First-principles data

Compound; Case; Theory; Remark; ⟨d(Al–O)⟩ over 3 O neighbors of the defect Al [Å]
C-type Y2O3; nearest-neighbor Al_Y–Zr_Y pair, defect charge +1, C1 point symmetry; RPBE at r2SCAN's lattice; the structure may be metastable in r2SCAN; 1.844